Simulation summary

r2SCAN+rVV10 gives a Si atom (bonded to O and 3 C) of intact adsorbed SiMe3(OMe) on bare Ir(111) surface (areal coverage of 0.98 per square nanometer) a bond distance R(Si–O) of 1.70 angstrom, a smallest bond length d(Si–C) of 1.86 angstrom, a maximum bond distance r_max(Si–C) of 1.87 angstrom and a height relative to the topmost heavy atom of the surface before adsorption of 3.6 angstrom.
r2SCAN+rVV10 predicts that a surface Si atom (bonded to 3 O, and to F of the adsorbate; 2.3 Å below the adsorbate-free surface's top heavy atom) beside reacted ClF3 (split into ClF (with no bond to the surface), CH3F (with CH3 from the slab, with no bond to the surface) and F (on Si)) on (101) surface of α-cristobalite SiO2 with Si-CH3 groups at a coverage of 4.9 nm⁻² (areal coverage of 0.61 per square nanometer) (remark: other products may be lower) has a bond distance R(Si–O) of 1.60 angstrom and a Si(surface)-F(adsorbate) bond distance of 1.61 angstrom.
RPBE at r2SCAN's lattice predicts that yttrium-site aluminum complexed with yttrium-site silicon in cubic O3Y2 [Ia-3, No. 206] (C1-symmetric defect with net charge -1) (remark: the structure may be metastable in r2SCAN) has a shortest Si–O bond length at the defect of 1.748 angstrom and an interatomic distance d_Al–O from the defect Al, averaged over 3 adjacent O atoms of 1.830 angstrom.
r2SCAN+rVV10 gives a surface Si atom (bonded to O and Si, and to 2 F and N of the adsorbate; 0.4 Å below the adsorbate-free surface's top heavy atom) beside reacted NF3 (split into N (on Si) and 3 × F (on Si)) on Si(100)-(2×1), with one OH and one H on each dimer, and every OH on the same side of the row (coverage 0.85 per nm²) (remark: other products may be lower) a bond distance R(Si–O) of 1.68 angstrom, a Si-Si bond distance of 2.52 angstrom, a shortest Si–F bond length to the adsorbate of 1.61 angstrom, a maximum bond length r_max(Si–F_ads) of 1.68 angstrom and a Si(surface)-N(adsorbate) bond distance of 1.84 angstrom.
r2SCAN+rVV10 gives a Si atom (bonded to O and 3 C) of intact adsorbed SiMe3(OH) on bare Ru(0001) surface (areal coverage of 0.99 per square nanometer) a bond distance R(Si–O) of 1.70 angstrom, a smallest bond length d(Si–C) of 1.85 angstrom, a maximum bond distance r_max(Si–C) of 1.86 angstrom and a height relative to the topmost heavy atom of the surface before adsorption of 3.6 angstrom.
HSE06 at r2SCAN's lattice predicts that Si on Hf's site next to interstitial Cu in monoclinic HfO2 [P21/c] (charge +1, C1 symmetry) (remark: the structure may be metastable in r2SCAN) has a shortest Si–O bond length at the defect of 1.662 angstrom.
r2SCAN+rVV10 gives a Si atom (bonded to O and 3 C) of gaseous hydroxytrimethylsilane (SiMe3(OH)) (isolated molecule) a bond distance R(Si–O) of 1.66 angstrom, a smallest bond length d(Si–C) of 1.86 angstrom and a maximum bond distance r_max(Si–C) of 1.87 angstrom.
r2SCAN+rVV10 predicts that a Si atom (bonded to O and 3 C) of intact adsorbed SiMe3(OEt) on a-Al2O3 (7.2 OH/nm²) (areal coverage of 0.90 per square nanometer) (remark: one small patch, and a learned potential made the glass; the surface is metastable, as it has a lower form) has a bond distance R(Si–O) of 1.74 angstrom, a bond distance R(Si–C) of 1.86 angstrom and a height relative to the topmost heavy atom of the surface before adsorption of 1.4 angstrom.
r2SCAN+rVV10 gives a surface Si atom (bonded to O, Si and Ge, and to O of the adsorbate; 1.4 Å below the adsorbate-free surface's top heavy atom) beside reacted acetylacetone (enol) (inserted into a surface Ge-Si bond) on Si0.5Ge0.5(100) passivated with OH on the Si end and H on the Ge end of every dimer, switching sides from one dimer to the next in the row (areal coverage of 0.82 per square nanometer) (remark: one random arrangement of the alloy; other products may be lower) a bond distance R(Si–O) of 1.65 angstrom, a Si-Si bond distance of 2.38 angstrom, a bond distance R(Si–Ge) of 2.38 angstrom and a Si(surface)-O(adsorbate) bond distance of 1.65 angstrom.
r2SCAN+rVV10 predicts that a surface Si atom (bonded to O and 3 N; 3.4 Å below the surface's top heavy atom; one of 3 alike) of amorphous Si2N2O with 1.7 NH2, 3.4 OH and 3.4 NH per nm² (remark: one small patch, and a learned potential made the glass; the surface is metastable, as it has a lower form) has a bond distance R(Si–O) of 1.68 angstrom, a smallest bond length d(Si–N) of 1.69 angstrom and a maximum bond distance r_max(Si–N) of 1.74 angstrom.